Formula, System, Theory, Remark, Result
"hydroxylated monoclinic HfO2(-111), with 2.3 terminal OH and 2.3 bridging OH per nm²", "band of the symmetric N-C stretch of CH3 bonded to N (one mode per cell) at the reacting site after the step O-H* + SiMe2(NMe2)2 → O-SiMe2(NMe2)* + HNMe2, 1.3 nm² cell", DFT-PBEsol, not checked against measurements; the product may have lower forms, per-cell infrared absorption intensity for light polarized normal to the surface 19 km/mol
otherwise H-covered Si(110), "band of the Si-H stretch of SiH bonded to three Si (2 modes per cell) beside the reacting site before the step BH3(g) → BH2* + H* (at two bonded surface atoms (bare Si and bare Si)), 1.3 nm² cell", DFT-PBEsol, not checked against measurements, per-cell infrared absorption intensity for light polarized normal to the surface 16 km/mol
β-Si3N4(0001) with surface densities of 6.0 nm⁻² for NH2 and 6.0 nm⁻² for NH, "band of the N-H stretch of hydrogen-bonded NH2 bonded to Hf and Si (the lower in wavenumber of 2 such; one mode per cell) at the reacting site after the step N-HfCl3* + NH3 → N-HfCl2(NH2)* + HCl (earlier: HfCl4 binds at N-H and loses Cl as HCl), A_cell = 1.5 nm²", r²SCAN+rVV10, not checked against measurements; the product may have lower forms, per-cell infrared absorption intensity for light polarized normal to the surface 19 km/mol
low-cristobalite SiO2(101) (single-silanol coverage: 4.9 nm⁻²), "band of the bend of OH bonded to Ga and Si (one mode per cell) at the reacting site before the step Ga-O-H* + HfCl4 → Ga-O-HfCl3* + HCl (earlier: GaMe3 binds at O-H and loses Me as CH4, then H2O replaces the grafted group's Me with OH, releasing CH4 (twice)), A_cell = 1.6 nm²", DFT-PBEsol, not checked against measurements; another conformer than in r2SCAN+rVV10, per-cell infrared absorption intensity for light polarized normal to the surface 78 km/mol
a-InGaZnO4 surface at a coverage of 6.9 OH/nm², "band of the bend of OH bonded to Ga and In (mixed with the bend of OH bonded to two Zn; the 3rd highest in wavenumber of 3 such; 2 modes per cell) at the reacting site before the step O-H* + O-SiH2(NEt2)* → (O)2SiH2* + HNEt2 (earlier: SiH2(NEt2)2 binds at O-H and loses NEt2 as HNEt2), A_cell = 1.2 nm²", DFT-PBEsol, "not checked against measurements; one small patch, and a learned potential made the glass; rough, from few k-points", in-plane IR intensity per cell (x + y) 98 km/mol
bare Mo(110), "band of the umbrella of CH3 bonded to Al and Mo (one mode per cell) at the reacting site after the step AlHMe2 → AlMe2* + H*, 1.1 nm² cell", DFT-PBEsol, not checked against measurements; the product may have lower forms, per-cell infrared absorption intensity for light polarized normal to the surface 0.0 km/mol
bare (0001)-oriented Ru, "band of the symmetric C-H stretch of CH2 bonded to N and Ru (mixed with the symmetric C-H stretch of CH3 bonded to N; one mode per cell) at the reacting site after the step NMe2* → MeN=CH2* + H* (earlier: NMe2 is adsorbed alone), A_cell = 1.0 nm²", r²SCAN+rVV10, not checked against measurements; the product may have lower forms, per-cell infrared absorption intensity for light polarized normal to the surface 12 km/mol